Simulation summary

NiGeSi2P4 (I-42m) | r²SCAN | formation energy -0.24 eV/atom
BiScO₄ (Cmmm) | HSE06 | calculated band gap 1.75 eV
(100)-oriented ReTe₃ surface (I4mm) | r2SCAN+rVV10 (remark: perhaps lowered by a distortion) | surface energy 0.18 J/m2
Sr₃LaAsSe₃ (I4̄3m) | r2SCAN+rVV10 | formation energy -2.22 eV/atom
Ca₄As₂Se (I4̄2d) | r²SCAN | volume 25.3 Å³/atom
EuBe₃O₄ (P6̄2c) | r²SCAN | density 5.00 g/cm³ | energy above competing phases 25 meV/atom | cohesive energy 6.08 eV/atom
Ba₂₁OSe₆S₈F₁₂ (P31m) | r²SCAN | formation energy -3.06 eV/atom
ScMg₂Ir₂ (I4/mmm) | r²SCAN | volume 16.5 Å³/atom
Zn₅InTe₆ (R3m) | r²SCAN | magnetic moment 0.00 μB/atom
(112)-oriented Ca₂MgPd₂ surface (Immm) | learned potential, on a structure that it relaxed and DFT didn't | adsorption energy of H by a learned potential, on a structure that it relaxed and DFT didn't -0.45 eV | adsorption energy of CO by a learned potential, on a structure that it relaxed and DFT didn't -0.66 eV | adsorption energy of H less that of CO by a learned potential, on a structure that it relaxed and DFT didn't 0.21 eV
TiWFe4BeSi (I41md), (103) surface, no spin | r²SCAN (remark: may be polar) | surface energy 3.37 J/m2
(110)-oriented Cd₂₇Be₆Ga₂S₃₅ surface (P1) | r²SCAN | surface energy 0.60 J/m2
La5Zn3P3O5Br2 (P4/nmm) | r²SCAN | shear modulus 33 GPa | Young's modulus 80 GPa
NiW₂O₇ (P2/c) | r2SCAN+U+rVV10 | density 7.95 g/cm³ | energy above competing phases 70 meV/atom
SiPoO4 (I41/amd) | r²SCAN | bulk modulus 179 GPa
Ga2Ti2Sn2O9 (Pbam) | r²SCAN | volume 13.1 Å³/atom
CoAl₂ (Fm3̄m) | r²SCAN | formation energy -0.19 eV/atom
La₄Cu₂WO₈Se₂ (Ccce) | HSE06 | calculated band gap 2.00 eV
Sn4SbTe2 (R-3m) | r²SCAN | density 6.24 g/cm³ | energy above competing phases 18 meV/atom | cohesive energy 3.01 eV/atom | states at Fermi level 0.13 per eV per atom
MoO(AsO₄) (P4/n), ion: H, by: interstitial, directions: 3 | a learned potential (on structures that it relaxed and DFT didn't) | migration barrier for interstitial H in all three directions, by a learned potential 0.13 eV
(100)-oriented HfZrRu₂ surface (Fm3̄m) | r²SCAN | surface energy 2.54 J/m2
(111̄)-oriented B₁₄As₃P₁₁ surface (C2) | r2SCAN+rVV10 (remark: may be polar) | surface energy 2.24 J/m2
Cu₆Al₅IrTe₁₂ (I4̄) | r2SCAN+rVV10 | magnetic moment 0.00 μB/atom
cation-ordered rock-salt Li₃NbO₄ | HSE06 | calculated least direct gap 5.65 eV | density 4.00 g/cm³ | energy above competing phases -31 meV/atom